Calculations on the TaRuN (1 0 0) surface (P4/nmm, tetragonal) (slab thickness = 7.6 Å) with PBE yield a DOS within ~0.2 eV of EF of 0.519 states/eV per atom. With PBE, we obtain for Ba3TiO5 (I4/mcm, tetragonal) a cell parameter a of 7.424 Å, a c-axis length of 11.98 Å, a mass per unit volume of 5.430 g cm⁻³, a mean NN distance of 2.245 Å and a mean Ti–neighbor distance (4 nearest neighbors) of 1.827 Å.